Task: estimate the r²SCAN+U result for monoclinic magnesium chromium vanadium oxide Mg6Cr5VO24 (space group P2_1/m).
Answer: bulk modulus K 68 GPa

Task: estimate the r²SCAN+rVV10 result for tetragonal Ni6SiTe2 (space group I4mm).
Answer: bulk modulus K 132 GPa